* CsXe34I (11-21) (P-6m2, No. 187): r2SCAN+rVV10 surface energy 0.1 J/m²
* PdGe4O4 (111) (F-43m, No. 216): r2SCAN+rVV10 surface energy 0.3 J/m²
* Pt7OsRu8VSc15 (001) (Cm, No. 8): r²SCAN surface energy 1.9 J/m²
* Sn7In9OTe15 (10-10) (R3m, No. 160): r2SCAN+rVV10 surface energy 0.4 J/m²
* V17TmB36 (011) (Cmmm, No. 65): r²SCAN surface energy 2.1 J/m²
* NiBaP (11-23) (P63/mmc, No. 194), non-spin-polarized: r²SCAN surface energy 0.7 J/m²
* ZrGe8Si3Se24 (11-1) (P1, No. 1): r2SCAN+rVV10 surface energy 0.5 J/m²
* SnBeO3 (10-14) (R-3c, No. 167): r²SCAN surface energy 1.3 J/m²
* InPtMg2 (10-10) (P63/mmc, No. 194): r²SCAN surface energy 1.1 J/m²
* Ce2ThO6 (Immm), (015) surface: r²SCAN surface energy 1.1 J/m²
* Lu3Ru4Ge13 (Pm-3n), (100) surface: GGA-PBEsol surface energy 1.3 J/m²
* Hg11GdPSe4S7 (001) (Pc, No. 7): r2SCAN+rVV10 surface energy 0.4 J/m²
* AgCu7 (001) (Pmmm, No. 47): r²SCAN surface energy 1.4 J/m²
* LiAuSc6I12 (R-3), (21-31) surface: r2SCAN+rVV10 surface energy 0.3 J/m²
* Al7Cu2Fe (103) (P4/mnc, No. 128), non-spin-polarized: r²SCAN surface energy 1.6 J/m²
* W3TaAl3N8 (0001) (P63/mmc, No. 194): r²SCAN surface energy 2.5 J/m²
* CuBi2CsSe4 (110) (Cmc21, No. 36): r2SCAN+rVV10 (remark: perhaps lowered by a distortion) surface energy 0.4 J/m²
* MoYLu3La2Sb2 (031) (Amm2, No. 38): r²SCAN surface energy 0.9 J/m²
* ThSc8La7O24 (001) (Pm, No. 6): r²SCAN surface energy 1.2 J/m²
* Mg4Te3S (122) (Pmm2, No. 25): r2SCAN+rVV10 surface energy 0.5 J/m²
* α-Al2BaGe2 (001): r²SCAN surface energy 0.8 J/m²
* CsBaSrLaMg8Al8N16 (I-4), (110) surface: r²SCAN (remark: may be polar) surface energy 1.5 J/m²
* GaCuSr (100) (P213, No. 198): r²SCAN surface energy 0.9 J/m²
* AlTcTi2 (310) (Cmcm, No. 63): r²SCAN surface energy 2.5 J/m²